Rb2TlTeSe (P2_1/m) | r²SCAN+rVV10 | plasma energy ħω_p: 2.55 eV | vF,rms: 8.81 ×10⁵ m/s | electrical resistivity times electron MFP: 66.3 ×10⁻¹⁶ Ω m² | minimum unscreened plasma frequency: 0.09 eV | ωp,max: 4.42 eV | resistivity × MFP along the best axis: 22.2 ×10⁻¹⁶ Ω m²
Ba2PtSn3 (Pmm2) | r²SCAN | plasma energy ħω_p: 2.64 eV | vF,rms: 4.45 ×10⁵ m/s | electrical resistivity times electron MFP: 33.2 ×10⁻¹⁶ Ω m² | minimum unscreened plasma frequency: 2.04 eV | ωp,max: 3.26 eV | resistivity × MFP along the best axis: 24.3 ×10⁻¹⁶ Ω m²
Ca3YPd8 (R3m) | r²SCAN | plasma energy ħω_p: 3.54 eV | vF,rms: 3.57 ×10⁵ m/s | electrical resistivity times electron MFP: 15.6 ×10⁻¹⁶ Ω m² | minimum unscreened plasma frequency: 3.36 eV | ωp,max: 3.62 eV | resistivity × MFP along the best axis: 15.2 ×10⁻¹⁶ Ω m²
Ru3Ga2Al (Cmmm) | r²SCAN | plasma energy ħω_p: 6.80 eV | vF,rms: 5.28 ×10⁵ m/s | electrical resistivity times electron MFP: 6.42 ×10⁻¹⁶ Ω m² | minimum unscreened plasma frequency: 6.36 eV | ωp,max: 7.02 eV | resistivity × MFP along the best axis: 5.83 ×10⁻¹⁶ Ω m²
Ti2O (Pnnm) | r²SCAN | plasma energy ħω_p: 2.36 eV | vF,rms: 2.67 ×10⁵ m/s | electrical resistivity times electron MFP: 24.9 ×10⁻¹⁶ Ω m² | minimum unscreened plasma frequency: 1.42 eV | ωp,max: 3.25 eV | resistivity × MFP along the best axis: 15.0 ×10⁻¹⁶ Ω m²
Sr3Al5 (P6_3/mmc) | r²SCAN | plasma energy ħω_p: 3.19 eV | vF,rms: 5.40 ×10⁵ m/s | electrical resistivity times electron MFP: 27.0 ×10⁻¹⁶ Ω m² | minimum unscreened plasma frequency: 3.00 eV | ωp,max: 3.27 eV | resistivity × MFP along the best axis: 26.0 ×10⁻¹⁶ Ω m²
Sr3Pd7Pt2 (R-3m) | r²SCAN | plasma energy ħω_p: 2.54 eV | vF,rms: 2.23 ×10⁵ m/s | electrical resistivity times electron MFP: 22.0 ×10⁻¹⁶ Ω m² | minimum unscreened plasma frequency: 2.43 eV | ωp,max: 2.60 eV | resistivity × MFP along the best axis: 21.2 ×10⁻¹⁶ Ω m²
La3MgP2N6 (P-3m1) | r²SCAN | plasma energy ħω_p: 1.77 eV | vF,rms: 2.91 ×10⁵ m/s | electrical resistivity times electron MFP: 46.9 ×10⁻¹⁶ Ω m² | minimum unscreened plasma frequency: 0.77 eV | ωp,max: 2.87 eV | resistivity × MFP along the best axis: 18.3 ×10⁻¹⁶ Ω m²
CaLaPd5Ge2 (P4/mmm) | r²SCAN | plasma energy ħω_p: 4.02 eV | vF,rms: 5.43 ×10⁵ m/s | electrical resistivity times electron MFP: 17.7 ×10⁻¹⁶ Ω m² | minimum unscreened plasma frequency: 3.56 eV | ωp,max: 4.23 eV | resistivity × MFP along the best axis: 15.6 ×10⁻¹⁶ Ω m²
La6Mg2CO (Fm-3m) | r²SCAN | plasma energy ħω_p: 3.60 eV | vF,rms: 3.92 ×10⁵ m/s | electrical resistivity times electron MFP: 15.7 ×10⁻¹⁶ Ω m²
La3Pt7Ag2 (R-3m) | r²SCAN | plasma energy ħω_p: 2.75 eV | vF,rms: 3.20 ×10⁵ m/s | electrical resistivity times electron MFP: 22.8 ×10⁻¹⁶ Ω m² | minimum unscreened plasma frequency: 2.65 eV | ωp,max: 2.93 eV | resistivity × MFP along the best axis: 20.1 ×10⁻¹⁶ Ω m²
LaPd2 (Cmcm) | r²SCAN | plasma energy ħω_p: 3.54 eV | vF,rms: 5.00 ×10⁵ m/s | electrical resistivity times electron MFP: 21.6 ×10⁻¹⁶ Ω m² | minimum unscreened plasma frequency: 2.81 eV | ωp,max: 4.23 eV | resistivity × MFP along the best axis: 16.1 ×10⁻¹⁶ Ω m²
YScZn10 (Pmmm) | r²SCAN | plasma energy ħω_p: 4.95 eV | vF,rms: 6.97 ×10⁵ m/s | electrical resistivity times electron MFP: 14.7 ×10⁻¹⁶ Ω m² | minimum unscreened plasma frequency: 4.61 eV | ωp,max: 5.54 eV | resistivity × MFP along the best axis: 12.6 ×10⁻¹⁶ Ω m²
CaAg2 (Imma) | r²SCAN | plasma energy ħω_p: 5.11 eV | vF,rms: 8.16 ×10⁵ m/s | electrical resistivity times electron MFP: 16.0 ×10⁻¹⁶ Ω m² | minimum unscreened plasma frequency: 4.58 eV | ωp,max: 5.74 eV | resistivity × MFP along the best axis: 12.6 ×10⁻¹⁶ Ω m²
Ba2MnIr3O12 (R-3m) | r²SCAN | plasma energy ħω_p: 0.95 eV | vF,rms: 1.27 ×10⁵ m/s | electrical resistivity times electron MFP: 81.9 ×10⁻¹⁶ Ω m² | minimum unscreened plasma frequency: 0.92 eV | ωp,max: 0.96 eV | resistivity × MFP along the best axis: 74.5 ×10⁻¹⁶ Ω m²
RbFeNbTe3 (P21/m) | r²SCAN+rVV10 | plasma energy ħω_p: 0.47 eV | vF,rms: 2.19 ×10⁵ m/s | electrical resistivity times electron MFP: 549 ×10⁻¹⁶ Ω m² | minimum unscreened plasma frequency: 0.18 eV | ωp,max: 0.75 eV | resistivity × MFP along the best axis: 234 ×10⁻¹⁶ Ω m²
Y4PTeS2 (P2/m) | r²SCAN | plasma energy ħω_p: 3.59 eV | vF,rms: 5.77 ×10⁵ m/s | electrical resistivity times electron MFP: 23.6 ×10⁻¹⁶ Ω m² | minimum unscreened plasma frequency: 2.73 eV | ωp,max: 4.01 eV | resistivity × MFP along the best axis: 19.4 ×10⁻¹⁶ Ω m²
Ca3Mg2Zn (Cmcm) | r²SCAN | plasma energy ħω_p: 3.18 eV | vF,rms: 4.02 ×10⁵ m/s | electrical resistivity times electron MFP: 21.2 ×10⁻¹⁶ Ω m² | minimum unscreened plasma frequency: 2.89 eV | ωp,max: 3.38 eV | resistivity × MFP along the best axis: 18.4 ×10⁻¹⁶ Ω m²
EuSn2Br6 (R-3m) | r²SCAN+rVV10 | plasma energy ħω_p: 0.46 eV | vF,rms: 1.36 ×10⁵ m/s | electrical resistivity times electron MFP: 523 ×10⁻¹⁶ Ω m² | minimum unscreened plasma frequency: 0.09 eV | ωp,max: 0.56 eV | resistivity × MFP along the best axis: 357 ×10⁻¹⁶ Ω m²
Sr2Au3Zn5 (Ibam) | r²SCAN | plasma energy ħω_p: 4.50 eV | vF,rms: 6.23 ×10⁵ m/s | electrical resistivity times electron MFP: 16.7 ×10⁻¹⁶ Ω m² | minimum unscreened plasma frequency: 4.05 eV | ωp,max: 4.94 eV | resistivity × MFP along the best axis: 13.5 ×10⁻¹⁶ Ω m²
Mg2Pt3Al5 (Cmc2_1) | r²SCAN | plasma energy ħω_p: 4.17 eV | vF,rms: 5.99 ×10⁵ m/s | electrical resistivity times electron MFP: 18.5 ×10⁻¹⁶ Ω m² | minimum unscreened plasma frequency: 3.35 eV | ωp,max: 5.24 eV | resistivity × MFP along the best axis: 12.2 ×10⁻¹⁶ Ω m²
Ca3Ni3Zn8 (Immm) | r²SCAN | plasma energy ħω_p: 4.37 eV | vF,rms: 5.08 ×10⁵ m/s | electrical resistivity times electron MFP: 14.2 ×10⁻¹⁶ Ω m² | minimum unscreened plasma frequency: 3.63 eV | ωp,max: 4.91 eV | resistivity × MFP along the best axis: 10.7 ×10⁻¹⁶ Ω m²
Hf4GaC2Sb (P-6m2) | r²SCAN | plasma energy ħω_p: 4.36 eV | vF,rms: 6.04 ×10⁵ m/s | electrical resistivity times electron MFP: 16.1 ×10⁻¹⁶ Ω m² | minimum unscreened plasma frequency: 2.38 eV | ωp,max: 5.07 eV | resistivity × MFP along the best axis: 12.2 ×10⁻¹⁶ Ω m²
MnNi4In (F-43m) | r²SCAN | plasma energy ħω_p: 5.53 eV | vF,rms: 5.08 ×10⁵ m/s | electrical resistivity times electron MFP: 9.32 ×10⁻¹⁶ Ω m² | transport spin polarization Pt: 55 %